DFT results

Ga2Ge2S5 (Pna21)
functional: HSE06
calculated VBM–CBM gap: 2.8 eV

alpha-lanthanum disulphide (P21/c)
functional: r²SCAN+rVV10
net magnetic moment μ: 0.0 μB per atom

Ti3B16O6N16 (P-3)
functional: r²SCAN
calculated VBM–CBM gap: 0.9 eV

LiIrIn2 (Fm-3m)
functional: PBEsol
bulk modulus: 119 GPa

Sr3GeO5 (Pa-3)
functional: PBEsol
Wulff-shape surface energy Σγ_hkl A_hkl/ΣA_hkl: 0.89 J/m²
flatness of the Wulff polyhedron: 1
equilibrium crystal shape (ECS) elongation: 1
Wulff shape sphericity Ψ: 0.95
energy of formation for a particle 5 nanometres in size: -2.508 eV/atom

Ti4Ru3 (R-3), (02-21) surface
functional: r²SCAN
vacuum work function: 3.7 eV

CsCl-type VMn, elements: metals
functional: r²SCAN
E_form of the lowest-energy stoichiometric antisite pair: 0.79 eV

K8Tl3Ta2O6F9 (I4/mmm)
functional: r²SCAN
net magnetic moment μ: 0.0 μB per atom

VBO4 (P21/c)
functional: r²SCAN
calculated VBM–CBM gap: 3.3 eV

silver hydrogen fluoride (AgHF2) (P-6m2), (11-21) face
functional: r²SCAN
remark: may be polar
surface formation energy: 0.4 J/m²

Ba2CaB2N4 (C2/m)
functional: r²SCAN+rVV10
D_calc: 4.25 g/cc
signed distance to the hull of all other phases (positive above): -2 meV atom⁻¹
E_coh: 5.59 eV/atom

orthorhombic magnesium silicon nitride(210) surface (Pna21)
functional: r²SCAN+rVV10
remark: may be polar
surface formation energy: 2.5 J/m²

Na3Er2IrS6 (C2/m)
functional: r²SCAN
atomic volume: 21 Å³ per atom

SbTe2 (P63mc)
functional: r²SCAN+D4
atomic volume: 33 Å³ per atom

AgIn8Ga7Al16O48 (P1)
functional: HSE06
bandgap calculated with spin–orbit coupling (SOC): 2.75 eV
D_calc: 4.81 g/cc
signed distance to the hull of all other phases (positive above): 109 meV atom⁻¹

TlGa25SbAs25 (R3)
functional: r²SCANh
formation energy from the elements: -0.4 eV/atom

Y2AlBN4 (I-4)
functional: HSE06
formation energy from the elements: -1.2 eV/atom

TiRhSi (Pnma), neutral missing Ti atom (v(Ti)), under titanium-rich conditions
functional: r²SCAN
ΔEf: 3.3 eV

HfCu2Si2 (P4/nmm)
functional: r²SCAN
bulk modulus: 145 GPa

Pd2SiSe4(100) surface (I4/m), slab: large
functional: the study of adsorption in HSE06 (starting from r²SCAN's structures)
CO adsorption energy (HSE06): -1.28 eV

NiCoSn2O6 (R-3)
functional: r²SCAN+U
D_calc: 6.63 g/cc
signed distance to the hull of all other phases (positive above): 40 meV atom⁻¹

Mg5Pt6Tl (P4/nmm)
functional: r²SCAN
formation energy from the elements: -0.8 eV/atom

ThMg2TlP2N(001) surface (P4/nmm)
functional: r²SCAN+rVV10
E_vac − E_VBM: 3.9 eV

KBe6I13 (R-3)
functional: r²SCAN+rVV10
modulus of rigidity: 11 GPa
E: 28 GPa

Lu15TaW7TcO48 (P1)
functional: r²SCAN
net magnetic moment μ: 0.0 μB per atom

LaCu3Al2 (Cmmm)
functional: r²SCAN
bulk modulus: 102 GPa

MgBeSiO4 (R3), ISPIN = 1
functional: r²SCAN
formation energy from the elements: -3.0 eV/atom

Cs3TlW2S8 (Pc)
functional: HSE06+D3
atomic volume: 31 Å³ per atom

TlIn4Al5F30(001) surface (P-1)
functional: HSE06, as a correction to r²SCAN+rVV10
remark: from the mean of two faces 0.5 eV apart
HSE06 ionization potential: 11.90 eV
HSE06 electron affinity of the most stable surface: 5.86 eV

ordered InSb0.5P0.5 (I-42d)
functional: r²SCAN+rVV10
formation energy from the elements: -0.3 eV/atom

aluminum trifluoride (AlF3) (Pnma)
functional: r²SCAN
formation energy from the elements: -3.6 eV/atom
experiment: AlF3 (hexagonal, R-3c): formation enthalpy = -1510.4 kJ/mol (298 K)

Mg3ZnTeSe3 (P3m1)
functional: r²SCAN+rVV10
formation energy from the elements: -1.2 eV/atom